| Compound | Space group | Case | Method | Result |
|---|---|---|---|---|
| NbWS4 | P-3m1 | -2.25% biaxial strain in the (0001) plane, other dimensions held | PBE+D3(BJ) | electronic density of states near the Fermi level (within about 0.4 eV) 0.349 states/eV per atom; strain energy 16.80 meV/atom; half-trace of the in-plane stress tensor (compression negative) -6.663 GPa |
| TaNbAl4 | P2 | - | DFT (PBE) | electronic density of states near the Fermi level (within about 0.4 eV) 0.738 states/eV per atom |
| FePt2Mn | Pmmm | - | LAK | electronic density of states near the Fermi level (within about 0.4 eV) 0.406 states/eV per atom; highest spin magnetic moment among all atomic sites 3.909 μ_B |
| Al7Pt4Ir | P2/m, No. 10 | at 16 GPa | r2SCAN meta-GGA | electronic density of states near the Fermi level (within about 0.4 eV) 0.279 states/eV per atom |
| Cr2WNbN2 | P4mm, No. 99 | - | DFT (PBEsol) | electronic density of states near the Fermi level (within about 0.4 eV) 0.463 states/eV per atom |
| ZnFeNiO4 | Imma | - | optB88-vdW | electronic density of states near the Fermi level (within about 0.4 eV) 0.475 states/eV per atom; highest spin magnetic moment among all atomic sites 1.339 μ_B |
| Ni3PtSi4 | Pm, No. 6 | - | DFT (PBE) | electronic density of states near the Fermi level (within about 0.4 eV) 0.274 states/eV per atom |
| Mo2C | Pbcn | +1% biaxial strain in the (001) plane | r2SCAN meta-GGA | electronic density of states near the Fermi level (within about 0.4 eV) 0.562 states/eV per atom; strain energy 4.299 meV/atom; half-trace of the in-plane stress tensor (compression negative) 5.313 GPa |
| Ge2BiGaTe5 | P3m1, No. 156 | P3m1 order with 40% unlike pairs | rev-vdW-DF2 | electronic density of states near the Fermi level (within about 0.4 eV) 0.343 states/eV per atom; relative energy taking the P3m1 atomic ordering with 20% unlike-species pairs as zero 0.839 meV/atom |
| Zr4CuLiSb6 | I-42m, No. 121 | -3% uniaxial strain along [110] | revPBE | electronic density of states near the Fermi level (within about 0.4 eV) 0.556 states/eV per atom |
| Sn2CuAu | P-3m1, No. 164 | +3% biaxial strain in the (0001) plane, other dimensions held | DFT (PBEsol) | electronic density of states near the Fermi level (within about 0.4 eV) 0.354 states/eV per atom; strain energy 20.45 meV/atom; half-trace of the in-plane stress tensor (compression negative) 5.246 GPa |
| Mo4Ti8CN3 | P-3m1, No. 164 | at 4 GPa | r²SCAN+SOC | electronic density of states near the Fermi level (within about 0.4 eV) 0.814 states/eV per atom |
| AuAgGa4 | Pmn21 | +0.8% biaxial strain in the (010) plane | DFT (PBEsol) | electronic density of states near the Fermi level (within about 0.4 eV) 0.325 states/eV per atom; strain energy 0.791 meV/atom; half-trace of the in-plane stress tensor (compression negative) 0.993 GPa |
| Bi2NiFe | Cmmm, No. 65 | -2.4% uniaxial strain along [100] | DFT (PBEsol) | electronic density of states near the Fermi level (within about 0.4 eV) 0.811 states/eV per atom; spin polarisation near the Fermi level -28.58 %; highest spin magnetic moment among all atomic sites 2.394 μ_B; strain energy 3.675 meV/atom; uniaxial stress σ (positive in tension) -2.493 GPa |
| TaSi5C3Ge3 | P3m1, No. 156 | - | GFN1-xTB (tight binding) | electronic density of states near the Fermi level (within about 0.4 eV) 0.360 states/eV per atom |
| Al5ZrC6 | C2/m, No. 12 | +3% shear strain between [010] and [001] | r2SCAN meta-GGA | electronic density of states near the Fermi level (within about 0.4 eV) 0.499 states/eV per atom; strain energy 1.808 meV/atom; shear stress τ 1.836 GPa |